{"compound": "TiSi2 (titanium disilicide)", "space_group": "#70", "system": "suspended 0.47 nm diameter [100]-oriented nanowire, with a the shortest axis and c the longest, 6 atoms per repeat, as Ti2Si4, in a competing spin state with moments of up to 0.68 μB that sum to 0.81 μB", "method": "RPBE on rescaled r2SCAN geometries", "remark": "partly reconstructed from the ideal cut", "relative energy per cell of 6 atoms (reference spin state: largest moment 1.13 μB, sum of moments 1.59 μB) [eV]": 0.077}